Simulation summary

A (100)-oriented surface of theta-alumina (17.2 Å thick film) was studied in revPBE+D3(BJ), where its E_vac − E_CBM equals 2.38 eV. In the lab, Al2O3 (amorphous) shows an electron affinity of 3 eV. Within MACE-MPA-0 (machine-learned potential), GeSn3O8 (P-4m2) is found to have a V/N of 27.7 Å³/atom. A nanosheet of GaInSe2 (No. 164) (N = 2 layers) was studied in PBEsol+D3(BJ), where its ionization potential (IP) equals 5.72 eV. A nanosheet of La2PI2 (No. 164) (N = 3 layers) was studied in optB88-vdW, where its vacuum work function equals 4.55 eV. A (010)-oriented surface of Al3Ag2Co2 (No. 8) (5.7 Å thick film) was studied in DFT-PBE, where its mean nearest-neighbour (NN) spacing equals 2.446 Å, its separation of the film's two opposite outermost atomic planes equals 4.437 Å and its shortest interatomic contact equals 2.316 Å. A (001)-oriented surface of barium disulfide (No. 63) (12.0 Å thick film) was studied in DFT-PBEsol, where its γ_surf equals 0.37 J/m^2. Within DFT-PBE, the C_{i}× defect in MoW3 (No. 65) (supercell size: 36 atoms) is found to have a density of states within about 0.4 eV of the Fermi energy of 0.550 states/eV per atom. A (001)-oriented surface of WIn2O6 (No. 136) (9.6 Å thick film) was studied in DFT-PBE, where its mean nearest-neighbour (NN) spacing equals 1.974 Å, its separation of the film's two opposite outermost atomic planes equals 7.736 Å and its shortest interatomic contact equals 1.893 Å.